Q: What does ωB97M-V/C-PCM//B3LYP-D4 give for Ge–Si bond cleavage in GeH(SiH3)(OH)-SiH3 (a cluster model of SiGe) by F⁻ in aqueous solution (explicit solvation by 3 extra waters, 1 molar etchant, direct channel, not via an adduct) (remark: this method missed its lab check; no saddle was found, so a constrained structure stands in for it)?
A: The Gibbs free energy change from the isolated reactants to the first transition state, where the germanium–fluorine bond forms and the germanium–silicon bond breaks, at 25 °C is 130.6 kJ/mol.

Task: estimate the PBE0-D3(BJ) result for the gas-phase reaction HfBr4 + HF → HfFBr3 + HBr (remark: not checked against measurements; the barrier from the reactants' complex may be much higher).
Answer: one-step enthalpic barrier at 298 K, measured from the isolated reactants 3.4 kJ/mol and activation entropy at 298 K and 1 bar for a single step, relative to separated reactants -126 J/(mol K)

Q: What does HSE06 give for the C_O–Al_Hf center in ordered Hf0.5Zr0.5O2 [No. 7] (ordered alloy, lowest-energy configuration for each charge state) (remark: the pair may not be bound; not checked against measurements)?
A: The ΔE^f (q = -3, EF = Ev, hydrostatic, ΔV/V0 = -1.5%) is 155 meV, the ΔE^f (q = -3, EF = Ev, hydrostatic, ΔV/V0 = +1.5%) is -145 meV, the formation enthalpy change of the defect in charge state -3 with -2% equibiaxial strain in the (001) plane, Fermi energy at the valence-band edge is 111 meV, the formation enthalpy change of the defect in charge state -3 with +2% equibiaxial strain in the (001) plane, Fermi energy at the valence-band edge is -191 meV, the strain-induced shift in formation energy for charge state q = -3 with EF at the valence band maximum, uniaxial stress along [100], ε = -1% is -40 meV and the strain-induced shift in formation energy for charge state q = -3 with EF at the valence band maximum, uniaxial stress along [100], ε = +1% is 29 meV.

Task: estimate the rev-vdW-DF2 result for adsorbed Al(CH3)3 on NiAl(110) (mixed Al/Ni termination, CO precoverage 8.5 nm⁻²) (slab cell with a surface area of 0.94 nm²) (remark: it may split as it lands).
Answer: max. Al-C bond length (adsorbate) 1.98 Å